{"compound": "gaseous CF3CH2OH", "system": "name: 2,2,2-trifluoroethanol", "method": "G0W0@ωB97X-D3(BJ)//ωB97X-D3(BJ)", "remark": "not checked against measurements", "binding energy of the occupied level numbered 12 from the HOMO, degenerate sets counted once [eV]": 20.5, "binding energy of the occupied level numbered 13 from the HOMO, degenerate sets counted once [eV]": 22.8, "binding energy of the occupied level numbered 14 from the HOMO, degenerate sets counted once [eV]": 25.5, "binding energy of the occupied level numbered 15 from the HOMO, degenerate sets counted once [eV]": 33.0, "binding energy of the occupied level numbered 16 from the HOMO, degenerate sets counted once [eV]": 38.5, "binding energy of the occupied level numbered 17 from the HOMO, degenerate sets counted once [eV]": 41.2}